DFT results

* SrAgAuAl3 intermetallic in P63/mmc, no. 194: PBEsol DOS near EF (about ±0.4 eV) 0.310 states/eV per atom, G_Hill 47.28 GPa, aggregate Young's modulus Y (VRH) 119.2 GPa, maximum zone-centre vibrational frequency of the computational cell 371.2 cm^-1, mixing energy relative to SrAg2Al3 and SrAu2Al3 in the P6/mmm structure 0.371 meV atom⁻¹, ν_VRH 0.261
* Ta2NiAl3 intermetallic in P63/mmc, no. 194: SOGGA DOS near EF (about ±0.4 eV) 0.446 states/eV per atom
* Ca4TeSI2 in P2/m, no. 10: LDA (VWN) DOS near EF (about ±0.4 eV) 0.512 states/eV per atom
* strontium copper oxide SrCu3O4 in P4/mmm, no. 123: optB88-vdW+U DOS near EF (about ±0.4 eV) 0.251 states/eV per atom, near-EF spin polarization 16.73 %, largest local magnetic moment (spin contribution) 0.580 μB
* TiAl2 intermetallic in P63/mmc, no. 194, on the lattice of ScAl2: HSE06 (remark: doubtful: the average over energy may be far from the value at the Fermi level itself, and can even change the other way) DOS near EF (about ±0.4 eV) 0.335 states/eV per atom
* mercury oxide HgO2 in Pa-3, no. 205: PBEsol+D3(BJ) DOS near EF (about ±0.4 eV) 0.294 states/eV per atom
* strontium lanthanum hafnium oxide Sr2LaHfO6 in C2/m, no. 12: PBEsol DOS near EF (about ±0.4 eV) 0.899 states/eV per atom, G_Hill 39.80 GPa, aggregate Young's modulus Y (VRH) 106.7 GPa, maximum zone-centre vibrational frequency of the computational cell 678.9 cm^-1, ν_VRH 0.341, aggregate compressional wave velocity VP 5.093 km s⁻¹
* Ca2La4CoNi3 intermetallic in Cm, no. 8: PBEsol DOS near EF (about ±0.4 eV) 0.896 states/eV per atom, G_Hill 14.19 GPa, aggregate Young's modulus Y (VRH) 38.23 GPa, maximum zone-centre vibrational frequency of the computational cell 170.6 cm^-1, mixing energy relative to CaLa2Ni2 and CaLa2Co2 in the Cmmm structure -0.744 meV atom⁻¹, ν_VRH 0.347
* Tl2O2ClI in Pmm2, no. 25: rev-vdW-DF2 DOS near EF (about ±0.4 eV) 0.152 states/eV per atom
* Ta6VCr2Co3 intermetallic in Immm, no. 71: AM05 DOS near EF (about ±0.4 eV) 0.888 states/eV per atom, near-EF spin polarization 14.03 %, largest local magnetic moment (spin contribution) 0.822 μB
* RuIr3 intermetallic in Pm-3m, no. 221: PBEsol+SOC DOS near EF (about ±0.4 eV) 0.934 states/eV per atom
* barium calcium zinc germanide Ba3CaZn4Ge4 in C2/m, no. 12: HISS DOS near EF (about ±0.4 eV) 0.135 states/eV per atom, mixing energy relative to BaZnGe and CaZnGe in the P63/mmc structure 16.15 meV atom⁻¹
* CrB-type SrSi in Cmcm, no. 63: LDA DOS near EF (about ±0.4 eV) 0.425 states/eV per atom
* LiScPd2 intermetallic in P4/mmm, no. 123: LDA DOS near EF (about ±0.4 eV) 0.318 states/eV per atom
* Ti3Al3Si2C4 in P-3m1, no. 164: mBEEF DOS near EF (about ±0.4 eV) 0.236 states/eV per atom
* ruthenium copper platinum oxide Ru2CuPtO8 in Immm, no. 71: r2SCAN DOS near EF (about ±0.4 eV) 0.599 states/eV per atom
* calcium magnesium rhodium oxide CaMgRh2O2 in Fmmm, no. 69: MS-PBEl DOS near EF (about ±0.4 eV) 0.559 states/eV per atom
* CrMo2Ir6Zn3 intermetallic in Cmmm, no. 65: optB86b-vdW DOS near EF (about ±0.4 eV) 0.588 states/eV per atom
* zinc blende InBi: HSE06 DOS near EF (about ±0.4 eV) 0.064 states/eV per atom
* Nb5Mn intermetallic in P4/mmm, no. 123: HSE06 DOS near EF (about ±0.4 eV) 0.778 states/eV per atom
* VRuCo2 in P4/mmm: AM05 DOS near EF (about ±0.4 eV) 1.064 states/eV per atom
* Nb3CoIr2Al6 in Cmmm: HSE06 DOS near EF (about ±0.4 eV) 0.245 states/eV per atom
* cobalt indium oxide CoInO4 in P21/c, no. 14: rMS-RPBEl DOS near EF (about ±0.4 eV) 0.364 states/eV per atom, near-EF spin polarization -91.91 %, largest local magnetic moment (spin contribution) 0.842 μB
* Ca2Ag5AuGa4 intermetallic in Immm, no. 71: HSE06 DOS near EF (about ±0.4 eV) 0.302 states/eV per atom, maximum zone-centre vibrational frequency of the computational cell 223.4 cm^-1, mixing energy relative to CaAg3Ga2 and CaAu3Ga2 in the Cmmm structure -2.600 meV atom⁻¹
* NiPt5Co2 intermetallic in I4/mmm, no. 139: HSE06 DOS near EF (about ±0.4 eV) 0.404 states/eV per atom, near-EF spin polarization -6.39 %, largest local magnetic moment (spin contribution) 2.468 μB, mixing energy relative to Ni3Co and Pt3Co in the Pm-3m structure -75.66 meV atom⁻¹
* gallium aluminum oxide Ga2Al3O8 in C2/m, no. 12, -2% biaxial strain in the (010) plane: r2SCAN DOS near EF (about ±0.4 eV) 0.352 states/eV per atom, strain energy per atom 9.116 meV atom⁻¹, mean in-plane stress σ∥ (positive = tensile) -7.753 GPa
* Nb6CN5 in R32, no. 155: WC DOS near EF (about ±0.4 eV) 0.333 states/eV per atom
* yttrium indium gallium phosphide Y6In2GaP3 in C2/m, no. 12: LDA DOS near EF (about ±0.4 eV) 0.500 states/eV per atom
* zirconium titanium germanide ZrTiGe in P4/nmm, no. 129: PBEsol DOS near EF (about ±0.4 eV) 0.821 states/eV per atom, maximum zone-centre vibrational frequency of the computational cell 323.7 cm^-1
* TaNb2Mo2Rh in I4mm: PBEsol DOS near EF (about ±0.4 eV) 0.701 states/eV per atom
* Pd10ZnIn in C2/m: HISS DOS near EF (about ±0.4 eV) 0.657 states/eV per atom
* Sc2PSe in C2/m, no. 12: SG4 DOS near EF (about ±0.4 eV) 0.371 states/eV per atom